Calculated properties

| formula | system | method | remark | harmonic wavenumber of the band's lowest mode [cm-1] | harmonic wavenumber of the band's highest mode [cm-1] |
|---|---|---|---|---|---|
| amorphous SiO₂ surface carrying 4.1 × 10¹⁴ OH/cm² | band of the symmetric C-H stretch of CH3 bonded to N (2 modes per cell) at the reacting site after the step O-H* + O-Hf(C5H5)(NMe2)2* → (O)2Hf(C5H5)(NMe2)* + HNMe2 (earlier: HfCp(NMe2)3 binds at O-H and loses NMe2 as HNMe2), supercell cross-section 1.5 nm² | r2SCAN+rVV10 | such values missed their lab check in r2SCAN+rVV10; one small patch, and a learned potential made the glass; the product may have lower forms | 2950 | 2954 |
| β-Si₃N₄(0001) covered with NH₂ (6.0 nm⁻²) and NH (6.0 nm⁻²) | band of the C-H stretch of CH3 bonded to N (the lower in wavenumber of 2 such; 2 modes per cell) at the reacting site after the step N-H* + SiMe2(NMe2)2 → N-SiMe2(NMe2)* + HNMe2, supercell cross-section 1.5 nm² | r2SCAN+rVV10 | such values missed their lab check in r2SCAN+rVV10; the product may have lower forms | 2919 | 2929 |
| hydrogen-terminated silicon (100)-(2×1) with one hydrogen atom at each end of every dimer | band of the rock of CH3 bonded to Si (the highest in wavenumber of 3 such; 3 modes per cell) at the reacting site after the step Si-H* + SiMe3Cl → Si-SiMe3* + HCl, supercell cross-section 1.2 nm² | r2SCAN+rVV10 | the product may have lower forms | 845 | 850 |
| germanium (100)-(2×1) surface with one OH group and one hydrogen atom per dimer and the groups lined up on one side of the row | band of the bend of OH bonded to Ge (3 modes per cell) at the reacting site before the step O-H* + MoO2Cl2 → O-MoO2Cl* + HCl, supercell cross-section 1.3 nm² | r2SCAN+rVV10 | - | 930 | 944 |